Calculated properties

We ran PBEsol on NaLi2Se3S6 (Imm2) (remark: doubtful: the cell and its end members may not have kept one structure) and found that its mixing enthalpy with respect to Imm2 NaLi₂Se₉ and Imm2 NaLi₂S₉ is 5.693 meV per atom.